## chalcopyrite BeCN2 [I-42d], compare: structure
PBEsol against the same structure relaxed again results
PBEsol energy relative to the lower-energy structure in its trial report: 78 meV per atom